Calculated properties

HSE06 run on ordered Mo1.5W1.5Si in R32, +2% equibiaxial strain in (0001) finished: calculated energy gap = 0.0 eV
r²SCAN run on HgCdSeTe in P-4m2 (remark: doubtful: the gap is so narrow that the bands may be crossed or inverted) finished: calculated energy gap = 0.1 eV
HSE06 run on CuIn2Bi in R3m, at 1.5 GPa finished: calculated energy gap = 0.0 eV
PBEsol+D3 run on Zn4SeSTe2 in Fmm2 finished: calculated energy gap = 1.1 eV
PBEsol run on WV2CrN4 in Cmmm finished: calculated energy gap = 0.0 eV
PBEsol run on rock-salt cadmium selenide, +1.5% uniaxial deformation along [001], cell otherwise fixed finished: calculated energy gap = 0.0 eV [experiment: unstrained CdSe (hexagonal, P63mc): band gap = 1.75 eV (293 K)]
HSE06 run on Ta6CrOsRu4 in Immm, at 1.5 GPa finished: calculated energy gap = 0.0 eV
HSE06 run on Ba3Nb2TiO9 in P-3m1, at 10 GPa finished: calculated energy gap = 0.0 eV
TASK run on GeGa2Se4, two-dimensional (2D) nanosheet finished: calculated energy gap = 0.0 eV
SCAN run on tin disulfide, two-dimensional (2D) nanosheet finished: calculated energy gap = 1.9 eV
HSE06 run on CrPt4CoP in P4/mmm finished: calculated energy gap = 0.0 eV
rev-vdW-DF2 run on PdNiPtSi2 in Pmc2_1 finished: calculated energy gap = 0.0 eV
r²SCAN run on Au8In2SnPbSb4 in Cmmm, sheared by +1.5% between the [100] and [010] axes finished: calculated energy gap = 0.0 eV
TPSSh run on LiIn3As2S2 in P-4m2 finished: calculated energy gap = 1.1 eV
r²SCAN run on AlRu7 in Fm-3m finished: calculated energy gap = 0.0 eV
r²SCANh run on In6Al3GaP10 in Pm, -3% equibiaxial strain in (100) finished: calculated energy gap = 1.8 eV
PBEsol run on Cd5HgS5Te in P3m1, at 2 GPa finished: calculated energy gap = 0.0 eV
r²SCAN run on InAl2Sb3 in Imm2 finished: calculated energy gap = 1.3 eV
HSE06 run on MgHg3S2Se2 in R3m finished: calculated energy gap = 0.5 eV
HSE06 run on D019 trititanium aluminide, (11-20) biaxial strain, ε_∥ = +1%, ε_⊥ = 0 finished: calculated energy gap = 0.0 eV [experiment: unstrained Ti3Al (P63/mmc): band gap = 0 eV (metallic, no gap)]
DD-RSH-CAM run on Cd4HfSiO8 in P2/m finished: calculated energy gap = 3.6 eV
r²SCAN0 run on BaScLiTe3 in P2_1/m finished: calculated energy gap = 2.2 eV
HSE12 run on Mn2Fe5Al in I4/mmm (remark: doubtful: it relaxed to a cell whose proportions differ from the given one's by over 8%) finished: calculated energy gap = 0.0 eV
PBEsol run on Sr2Pt3AuGa4 in P-4m2, -1% equibiaxial strain in (001) finished: calculated energy gap = 0.0 eV